At the r2SCAN molecular dynamics level, the recoil ejection of SiF2 from the surface of Si(100)(2×1) with H–Si–Si–H dimers after taking up 1.7 × 10¹⁴ HF/cm² (1.18 nm² cell, 0 K, initial velocity along the outward normal given to the whole SiF2 unit, which is anchored by 2 Si-Si bonds and whose Si sits 1.38 Å below the top atom) (remark: not checked against measurements) shows an est. post-escape outward K.E. of SiF2 (recoil energy 5.86 eV) of 0.14 eV and an est. post-escape outward K.E. of SiF2 (recoil energy 6.757 eV) of 1.52 eV.